DFT results

r²SCAN gives aluminum arsenate [Cmmm] (temperature: 300, grain: 20) a lattice contribution to the thermal conductivity at 300 K, maximized over direction (Boltzmann equation, r2SCAN functional) of 68.40 W/mK, an isotropic average of the lattice thermal conductivity tensor at 300 K without isotopic disorder (phonon Boltzmann equation, r2SCAN meta-GGA) of 49.67 W/mK, a relative weight of four-phonon processes in the scattering of heat-conducting phonons at 300 K (r2SCAN Boltzmann transport) of 3.0 %, a Λ at κ_cum/κ_L = 0.5 (r2SCAN phonon BTE, 300 K) of 67.4 nm, a κ_L along a at 300 K (BTE, r2SCAN) of 53.29 W/mK and a κ_L along b at 300 K (r2SCAN, phonon BTE) of 27.02 W/mK.
r²SCAN+D4 gives the (11-21) face of 1T-germanium ditelluride [P-3m1] a surface energy σ of 0.15 J m-2.
the bands' velocities (r²SCAN, with PBEsol's spin-orbit correction) predicts that WMoB4 [Pmmn] (spin-orbit: if heavy) has a r²SCAN intraband plasma frequency with spin-orbit coupling correction, if any of 2.82 eV.
r²SCAN gives the (011) face of Ni2Pt [Immm] a vacuum work function of 4.65 eV.
r²SCAN+rVV10 predicts that NiAs-type magnesium telluride has a formation energy per atom of -1.01 eV/atom. In experiments on MgTe (wurtzite (B4), P63mc), the formation enthalpy is -208 kJ/mol (298 K).
r²SCAN gives SrNd2B15H2 [I4/mmm] (remark: 4f levels left out) a calculated band-gap energy of 0.00 eV.
r²SCAN gives ZrNb2C3 [P63/mmc] a spread of SC gap Δ(k) over the FS, r2SCAN of 49 %, a clean-limit coherence length (r2SCAN) of 81 nm, a clean-limit London penetration depth (r2SCAN) of 62 nm, a λ_ep⟨(ħω)²⟩ with the r²SCAN functional of 1148 meV² and a r2SCAN logarithmically averaged phonon energy ħω_log of 33.1 meV.
r²SCAN+rVV10 predicts that SrPbTi2O6 [I4mm] has a calculated density of 6.67 g/cc, an E_hull (compound itself excluded from the hull) of 6 meV per atom and a cohesive energy of 6.26 eV/atom.
r²SCAN predicts that Gd5Ru2O12 [C2/m] has a formation energy per atom of -2.93 eV/atom.
r²SCAN+rVV10 predicts that Mg2AuAlO4 [P2/m] has a volume of 10.3 Å³ per atom.
r²SCAN+rVV10 gives Cs2BaGeCl6 [P21/c] a volume of 34.0 Å³ per atom.
r²SCAN with the gap of HSE06, with independent particles gives LiSr2La3Al2Ta2O15 [R-3c] a maximum principal long-wavelength index of refraction of 2.03 and an oscillator energy in the single-oscillator model of refractive index dispersion of 10.0 eV.
r²SCAN+rVV10 with the gap of G0W0@r²SCAN, with independent particles predicts that Cd2SbAs3 [C2] (gap: G0W0, wavelength: 365, period: 100, width: 30, height: 150) has a thin-film refractive index (n) at λ = 365 nm of 3.62 and an imaginary part of the film's refractive index at 365 nm of 3.05.
r²SCAN0 predicts that K2Hf3O6(O2) [P21/m] has a calculated band-gap energy of 5.00 eV.
PBEsol gives Fe3NiP10Se2 [P-1] a G-modulus of 115 GPa and a Young modulus of 276 GPa.
r²SCAN gives Ta3W2Al [P4/mmm] a magnetic moment of 0.00 μ_B/atom.